Computed values

PET-OMat-S (machine-learned potential) run on ordered Zr1.5Ti0.5CoGe (space group Pm, no. 6) finished: bulk modulus = 134 GPa
PBEsol+DMFT run on Zr2Co2Al(100) surface (space group Immm, no. 71), 6.0 Å film finished: largest lasting moment of a d shell in the paramagnet = 0.146 μB, largest instantaneous moment of a d shell = 1.441 μB, mass enhancement of the quasiparticles = 1.147